* ThLa2O4Cl2 (space group I4/mmm): DFT (r2SCAN) shear modulus 50 GPa, Young's modulus 127 GPa
* Be2IrNi (space group Fm-3m): DFT (r2SCAN) shear modulus 128 GPa, Young's modulus 324 GPa
* AlCuTi (space group Imma): DFT (r2SCAN) shear modulus 92 GPa, Young's modulus 225 GPa
* OsNi2Ta2 (space group I4/mmm): DFT (r2SCAN) shear modulus 106 GPa, Young's modulus 282 GPa